Computed values

Li2TlI3 (P-4m2) by r2SCAN meta-GGA => a 4.367 Å, lattice parameter c 10.91 Å, ρ_calc 4.781 g/cm3, average distance from each atom to its closest neighbor 2.921 Å, shortest I–X distance (X in the first shell) 2.748 Å, maximum distance from I to its first-shell neighbors 2.784 Å
W2MoRu (Fm-3m) by DFT (PBEsol) => density of electronic states g(E) within roughly 0.2 eV on either side of the Fermi level 1.080 states/eV per atom, avg. Fermi velocity vF 3.911 10⁵ m/s, Voigt–Reuss–Hill shear modulus 101.0 GPa, Hill Young's modulus EH 273.3 GPa, elastic tensor component C11 408.4 GPa, elastic tensor component C12 262.3 GPa